DFT results

crystal; space group; system; method; result
Co3Cu; P4/mmm; -; PBE; "density of states within about 0.2 eV of the Fermi energy 1.058 states/eV per atom; Fermi velocity averaged over the Fermi surface 2.940 10⁵ m/s; degree of spin polarisation around E_F -70.58 %; maximum atom-resolved spin moment 1.648 μ_B"
AlBSb2; R3m; -; r2SCAN; density of states within about 0.2 eV of the Fermi energy 0.019 states/eV per atom
LiO8; C2/m; +1% biaxial strain in the (001) plane; rev-vdW-DF2; "density of states within about 0.2 eV of the Fermi energy 0.382 states/eV per atom; E_strained − E_unstrained 0.697 meV per atom; mean in-plane stress σ_∥ (positive = tensile) 0.979 GPa"
CuAl; Pm-3m; -; LDA; "density of states within about 0.2 eV of the Fermi energy 0.300 states/eV per atom; Fermi velocity averaged over the Fermi surface 9.152 10⁵ m/s"